crystal & case & theory & remark & result \\
\hline
β-Si3N4(0001) slab covered with 6.0 F/nm² and 6.0 NH/nm² & etch step (*N)2(*NH)SiF + HF(g) → (*N)(*NH)SiF2 + *NH (HF breaking the Si-N back bond (to *N)), 1.50 nm² cell & rev-vdW-DF2//r2SCAN+rVV10 & not checked against measurements & E_ads = E(surface + reactant) − E(surface) − E(reactant) -0.17 eV \\
Sr adatom on free-standing 1H-WS2 monolayer with a WS_6 vacancy, one W removed with all six nearest S & - & RPBE on r2SCAN+rVV10 geometries & not checked against measurements; the empty opening is metastable; leaving the opening costs more & permeation barrier across the sheet, referenced to the landing site 0.94 eV \\
(101)-oriented alpha-cristobalite SiO2 with a silanol number of 4.9 OH/nm2 (all single silanols) & reaction O-H* + LaCp3 → O-La(C5H5)2* + CpH (first ligand exchange), 1.63 nm² cell & rev-vdW-DF2//r2SCAN+rVV10 & r2SCAN+rVV10 missed its lab check on barriers; the path ends above the lowest product, and the step's own rise may be far lower & overall barrier for reaction and desorption, taken as the largest uphill energy difference from any earlier to any later state 1.18 eV \\
antipolar orthorhombic (Pbca) HfO2 with Be on 3.12% of the cation sites and compensating vacancies on 1.56% of the O sites & clamped to the polar phase's (111) plane at -2% biaxial strain, in its own lowest orientation, one quasi-random Hf31BeO63 cell & HSE06 on r2SCAN+rVV10 geometries & not checked against measurements & offset of the highest occupied level from that of the polar Pca2_1 film, aligned at the anions -0.05 eV; conduction-band-minimum shift from the polar Pca21 film's value, anion-aligned -0.15 eV \\
vapor-phase ligand metathesis of SnCl4 with GeH4 giving SnHCl3 and GeH3Cl & - & PBE0-D3(BJ)//ωB97X-D3(BJ) & not checked against measurements & enthalpy of the singlet transition state relative to the separated reactants at 298 K 130.7 kJ mol⁻¹ \\
AlN & Zr_Al–v_Al center, charge +1, spin 3/2, about Cs symmetry, nucleus: Al with 4 N at 1.87 to 1.88 Å, 1.88 Å from the atom with the most spin, mean of 2 alike & HSE06 & the ground state is unsure & aluminum-27 nuclear quadrupole coupling eQV_zz/h 2.92 MHz; electric field gradient asymmetry parameter 0.87; spin density integrated over the atom's Voronoi cell 0.000 electrons; s-orbital spin population in the atom's PAW sphere -0.003 electrons; p contribution to the site's PAW-sphere spin magnetisation -0.005 electrons; integrated d spin density inside the atomic PAW sphere 0.004 electrons \\
parallel heterobilayer of CdCl2 on ZrSe2 with AbC AbC stacking & sites lettered from the bottom, anions in capitals, strained to a common lattice & optB86b-vdW & not checked against measurements; sensitive to the choice of valence shells & interlayer separation measured between the facing planes of atoms 3.023 Å \\
Ru on the Ti sublattice at the (131) twin in C54 TiSi2 & 2.74 solute atoms per nm², with a the shortest axis and c the longest & LAK + Landauer transport & the same calculation in r2SCAN missed its lab check on pure metals' clean boundaries; may not be converged & impurity-induced excess boundary resistance (resistance × area) 0.82 fΩ m²; RA 2.73 fΩ m²; mean electron reflection probability 63.2 %; Landauer G/A 0.2311 ×10¹⁵ S/m² \\
zero-bias junction of FE HfO2(001) (Pca2_1) with Ti-terminated TiC(111) on both sides & 8 cation planes thick, rock-salt TiC strained to fit the film, abrupt single-domain model, polarization counted from cubic fluorite & TASK on r2SCAN+rVV10 geometries & the same calculation in r2SCAN+rVV10 missed its lab check; includes any change in the interface's bonding & electron barrier with polarization pointing away from the electrode minus that with it pointing toward the electrode 0.66 eV \\
amorphous Ga2O3 & Ga atom (with a share of the trapped electrons; neighbours O at 1.80, 1.83, 1.85 and 1.88 Å; nearest metal Ga at 2.90 Å; 2.29 Å from the defect) at an O vacancy (charge 0; the missing O was bonded to 4 Ga; nearest metals Ga at 2.0 Å, Ga at 2.1 Å, Ga at 2.3 Å, Ga at 2.3 Å and Ga at 3.1 Å) & LAK ΔSCF on r2SCAN geometries & not checked against measurements; a learned potential made the glass & ΔE_B(Ga 2p) with respect to the pristine-film Ga average 0.23 eV \\
the gas-phase ligand exchange Ti(CH3)2Cp2 + Zn(C2H5)2 → Ti(C2H5)(CH3)Cp2 + Zn(C2H5)(CH3) & - & transition-state theory with Eckart tunneling on ωB97M-V//ωB97X-D3(BJ) & not checked against measurements & log10 rate constant (cm3 molecule-1 s-1, 100 °C, high-P limit) -31.1; log10 rate constant (cm3 molecule-1 s-1, 200 °C, high-P limit) -28.2; log10 rate constant (cm3 molecule-1 s-1, 300 °C, high-P limit) -26.2; log10 rate constant (cm3 molecule-1 s-1, 400 °C, high-P limit) -24.9 \\
bare Ta(110) & N atom (bonded to 5 Ta of the surface) of reacted NO (split into N (on Ta) and O (on Ta)), coverage 0.81 per nm² & r2SCAN ΔSCF on r2SCAN+rVV10 geometries & not checked against measurements; other products may be lower & shift in N 1s core ionisation energy (binding energy plus adsorbate-free surface work function) relative to nitrogen attached to 3 H in NH3 gas -3.54 eV; nitrogen 1s chemical shift (initial-state part, relative to nitrogen bonded to 3 H in NH3 vapour, after adding the work function of the surface without adsorbates) 1.72 eV; final-state (FS) term of the N 1s CLS (ref. N bound to 3 H in NH3 gas, adsorbate-free surface WF added) -5.26 eV \\
clean Si(100)-p(2×2) with buckled dimers & band of the Hf-N stretch of N bonded to two C and Hf (mixed with the rock of CH3 bonded to C; 2 modes per cell) at the reacting site after the step Hf(NEtMe)4 → Hf(NEtMe)3* + NEtMe*, 1.2 nm² cell & r2SCAN+rVV10 & the product may have lower forms & harmonic frequency ω of the band's lowest-frequency mode 576 cm^-1; harmonic wave number of the uppermost mode in the band 584 cm^-1 \\
aqueous conversion of [Mg(C5H7O2)(OH)(H2O)3] (octahedral, singlet, ligand bound by 2 carbonyl O) to [Mg(C5H7O2)(OH)(H2O)] (tetrahedral, singlet, ligand bound by 2 carbonyl O) & balanced by liquid water; ligand, in any protonation state: acetylacetonate & PBE0-D3(BJ)/SMD//B3LYP-D4 with no outer waters & not checked against measurements & ΔG° at 25 °C 7.4 kJ mol⁻¹ \\
aminated monoclinic HfO2(001), with 3.8 bridging NH2 and 3.8 bridging OH per nm² & surface Hf atom (bonded to 5 O and N, and to O of the adsorbate; 1.3 Å below the adsorbate-free surface's top heavy atom) beside reacted W(CO)6 (turned into C6H2NO6W (with NH2 from the slab, on Hf)), coverage 0.95 per nm² & HSE06 ΔSCF on r2SCAN+rVV10 geometries & its lab check passed, but had no case like this; the surface is metastable, as it has a lower form; other products may be lower; less sure for a transition metal in a compound & ΔBE(Hf 4f7/2) vs. the substrate peak -0.15 eV \\
amorphous Ga-Zn oxide (Ga:Zn = 1:1) & O atom (of a hydroxyl; neighbours Ga at 1.86 Å (which has 4 O), Zn at 2.16 Å (4 O), Zn at 2.20 Å (4 O); H at 1.046 Å; 1.05 Å from the defect) at interstitial H (charge -1; as a hydroxyl; nearest metals Ga at 2.3 Å, Zn at 2.4 Å, Zn at 2.6 Å, Zn at 2.7 Å and Zn at 2.9 Å) & r2SCAN & not checked against measurements; a learned potential made the glass; metals trap two of the electrons; without the cell's charged background, about 0.2 eV higher per unit of positive charge; with the core hole its sign may differ & initial-state O 1s core-level binding energy shift relative to the O average in the defect-free film 0.73 eV; defect-induced initial-state shift in the O 1s binding energy of the same atom 0.72 eV \\